When [Ag(HSO₄)(H₂O)₃] dissolved in water (roughly tetrahedral, singlet, ligand bound by 1 sulfuryl O, protonated at sulfuryl O; ligand, in any protonation state: sulfate) is calculated with ωB97M-V/SMD//B3LYP-D4 with no outer waters, the Wiberg bond order from Ag to the ligand's sulfuryl O is 0.08, the lowest Wiberg bond order from Ag to water is 0.06 and the highest Wiberg bond order from Ag to water is 0.14.